DFT results

1. clean m-HfO2(-111), N atom (bonded to N and C, and to Hf of the surface) of intact adsorbed benzotriazole, adsorbed at a surface density of 0.76 × 10¹⁴ per cm²: HSE06 ΔSCF on r2SCAN+rVV10 geometries (remark: its lab check passed, but had no case like this; at best metastable, as a reacted form is lower; less sure, as electrons probably drifted into a level that the hole pulls down) EB(N 1s) (adsorbate-free surface E_vac = 0, calibrated to one experimental line) 406.26 eV